According to r²SCAN, Ca4SbAsBr2 [I-4m2, No. 119] has a hole mass (harmonic mean over directions) of 0.636 m_e, a shear modulus (Hill average) of 19.85 GPa, a Young's modulus (Hill average) of 49.01 GPa, an elastic constant C11 of 82.89 GPa and an elastic constant C12 of 25.93 GPa.

At the rev-vdW-DF2 level, Hg3Bi2S2Cl8 [C2/m] (+0.8% biaxial strain in the (100) plane) (remark: doubtful) shows a hole mass (harmonic mean over directions) of 3.142 m_e.

At the GGA-PBEsol level, InGaO3 [P61] (-3% uniaxial strain along [0001], other dimensions held) (remark: doubtful) shows a hole mass (harmonic mean over directions) of 5.732 m_e.

According to optPBE-vdW, ordered In0.6Al0.4P [R3m, No. 160] (-3% biaxial strain parallel to (11-20)) has a hole mass (harmonic mean over directions) of 0.266 m_e.